DFT results

We ran optB86b-vdW on r2SCAN geometries on vacancy-mediated sodium diffusion in Ru2Al3 intermetallic (I4/mmm, tetragonal) (on Al's site, paired with a vacancy of Al, rich limits set by the pure elements or spontaneous vacancies, ignoring other compounds) (remark: the same calculation in r2SCAN missed its lab check; an upper bound; diffusion in real samples may be far faster) and found that its activation energy of diffusion with equilibrium vacancies (Ru-rich) is 2.79 eV and its activation energy of diffusion with equilibrium vacancies (Al-rich) is 3.91 eV. We ran RPBE on r2SCAN geometries on vacancy-mediated potassium diffusion in gold dialuminide (AuAl2) (Fm-3m, cubic) (on Al's site, paired with a vacancy of Al, rich limits set by the pure elements or spontaneous vacancies, ignoring other compounds) (remark: the same calculation in r2SCAN missed its lab check; may not be converged with the cell's size; diffusion in real samples may be far faster) and found that its activation energy of diffusion with equilibrium vacancies (Au-rich) is 0.64 eV and its activation energy of diffusion with equilibrium vacancies (Al-rich) is 1.27 eV. When Nb migration by the vacancy mechanism in TiAl3 (I4/mmm) (starting from Nb on Al's site and a vacancy of Al, whose lowest pair has Nb moved to Ti's site, rich limits set by the pure elements or spontaneous vacancies, ignoring other compounds) is calculated with r²SCAN (remark: this method missed its lab check; diffusion in real samples may be far faster), the activation energy of diffusion with equilibrium vacancies (Ti-rich) is 3.07 eV and the activation energy of diffusion with equilibrium vacancies (Al-rich) is 3.65 eV. We ran r²SCAN on vacancy-mediated titanium diffusion in iridium monosilicide (IrSi) (Pnma, orthorhombic) (on Ir's site, paired with a vacancy of Ir, axes b < a < c, rich limits set by the pure elements or spontaneous vacancies, ignoring other compounds) (remark: this method missed its lab check; an upper bound; diffusion in real samples may be far faster) and found that its activation energy of diffusion with equilibrium vacancies (Ir-rich) is 4.86 eV and its activation energy of diffusion with equilibrium vacancies (Si-rich) is 3.40 eV. When vacancy-mediated scandium diffusion in tungsten monocarbide (WC) (P-6m2, hexagonal) (on W's site, paired with a vacancy of W, rich limits set by the pure elements or spontaneous vacancies, ignoring other compounds) is calculated with RPBE on r2SCAN geometries (remark: the same calculation in r2SCAN missed its lab check; may not be converged with the cell's size; diffusion in real samples may be far faster), the activation energy of diffusion with equilibrium vacancies (W-rich) is 9.12 eV and the activation energy of diffusion with equilibrium vacancies (C-rich) is 8.71 eV. We ran PBEsol on r2SCAN geometries on vacancy-mediated osmium diffusion in rhodium aluminide (RhAl) (Pm-3m, cubic) (on Rh's site, paired with a vacancy of Rh, rich limits set by the pure elements or spontaneous vacancies, ignoring other compounds) (remark: the same calculation in r2SCAN missed its lab check; diffusion in real samples may be far faster) and found that its activation energy of diffusion with equilibrium vacancies (Rh-rich) is 6.59 eV and its activation energy of diffusion with equilibrium vacancies (Al-rich) is 4.66 eV. We ran optB86b-vdW on r2SCAN geometries on vacancy-mediated potassium diffusion in vanadium aluminium carbide (V2AlC) (P63/mmc, hexagonal) (on Al's site, paired with a vacancy of Al) (remark: the same calculation in r2SCAN missed its lab check; diffusion in real samples may be far faster) and found that its activation energy of diffusion with equilibrium vacancies (against bulk Al) is 3.14 eV. We ran r²SCAN on vacancy-assisted diffusion of substitutional hafnium on titanium sites in Ti2CN (I41/amd, tetragonal) (an ordered alloy) (remark: this method missed its lab check; diffusion in real samples may be far faster) and found that its activation energy of diffusion with equilibrium vacancies (against bulk Ti) is 10.17 eV. When vacancy-mediated calcium diffusion in titanium diboride (TiB2) (P6/mmm, hexagonal) (on Ti's site, paired with a vacancy of Ti, rich limits set by the pure elements or spontaneous vacancies, ignoring other compounds) is calculated with r²SCAN (remark: this method missed its lab check; may not be converged with the cell's size; diffusion in real samples may be far faster), the activation energy of diffusion with equilibrium vacancies (Ti-rich) is 11.31 eV and the activation energy of diffusion with equilibrium vacancies (B-rich) is 7.94 eV. We ran optB86b-vdW on r2SCAN geometries on Rh migration by the vacancy mechanism in TiC (Fm-3m) (on C's site, paired with a vacancy of C, rich limits set by the pure elements or spontaneous vacancies, ignoring other compounds) (remark: the same calculation in r2SCAN missed its lab check; diffusion in real samples may be far faster) and found that its activation energy of diffusion with equilibrium vacancies (Ti-rich) is 2.10 eV and its activation energy of diffusion with equilibrium vacancies (C-rich) is 2.96 eV. We ran r²SCAN on Ni migration by the vacancy mechanism in RuTi (Pm-3m) (on Ru's site, paired with a vacancy of Ru, rich limits set by the pure elements or spontaneous vacancies, ignoring other compounds) (remark: this method missed its lab check; an upper bound; diffusion in real samples may be far faster) and found that its activation energy of diffusion with equilibrium vacancies (Ru-rich) is 6.96 eV and its activation energy of diffusion with equilibrium vacancies (Ti-rich) is 5.26 eV. When vacancy-mediated sodium diffusion in zirconium(IV) carbide (ZrC) (Fm-3m, cubic) (on Zr's site, paired with a vacancy of Zr, rich limits set by the pure elements or spontaneous vacancies, ignoring other compounds) is calculated with PBEsol on r2SCAN geometries (remark: the same calculation in r2SCAN missed its lab check; diffusion in real samples may be far faster), the activation energy of diffusion with equilibrium vacancies (Zr-rich) is 9.99 eV and the activation energy of diffusion with equilibrium vacancies (C-rich) is 9.02 eV. When Pd migration by the vacancy mechanism in Re (P63/mmc) (on Re's site, paired with a vacancy of Re) is calculated with r²SCAN (remark: this method missed its lab check on differences between solutes), the activation energy of diffusion with equilibrium vacancies is 5.04 eV and the activation energy of diffusion at a fixed vacancy concentration is 1.79 eV. We ran optB86b-vdW on r2SCAN geometries on vacancy-mediated tungsten diffusion in ruthenium monoaluminide (RuAl) (Pm-3m, cubic) (starting from W on Ru's site and a vacancy of Ru, whose lowest pair has W moved to Al's site, rich limits set by the pure elements or spontaneous vacancies, ignoring other compounds) (remark: the same calculation in r2SCAN missed its lab check; an upper bound; diffusion in real samples may be far faster) and found that its activation energy of diffusion with equilibrium vacancies (Ru-rich) is 3.61 eV and its activation energy of diffusion with equilibrium vacancies (Al-rich) is 2.35 eV. We ran PBEsol on r2SCAN geometries on vacancy-mediated scandium diffusion in OsAl intermetallic (Pm-3m, cubic) (on Al's site, paired with a vacancy of Al, rich limits set by the pure elements or spontaneous vacancies, ignoring other compounds) (remark: the same calculation in r2SCAN missed its lab check; an upper bound; diffusion in real samples may be far faster) and found that its activation energy of diffusion with equilibrium vacancies (Os-rich) is 6.13 eV and its activation energy of diffusion with equilibrium vacancies (Al-rich) is 6.84 eV. When Au migration by the vacancy mechanism in ZrB2 (P6/mmm) (on Zr's site, paired with a vacancy of Zr, rich limits set by the pure elements or spontaneous vacancies, ignoring other compounds) is calculated with r²SCAN (remark: this method missed its lab check; may not be converged with the cell's size; diffusion in real samples may be far faster), the activation energy of diffusion with equilibrium vacancies (Zr-rich) is 9.34 eV and the activation energy of diffusion with equilibrium vacancies (B-rich) is 6.14 eV.